Mn<sub>2</sub>PtCu<sub>8</sub> in C2/m, No. 12 by r²SCAN (remark: not the ground state) -> V/N 12.5 Å^3/atom
CuAgIrBr<sub>6</sub> in R3, No. 146, +2.4% (0001) biaxial strain by r2SCAN+D3(BJ) -> V/N 25.7 Å^3/atom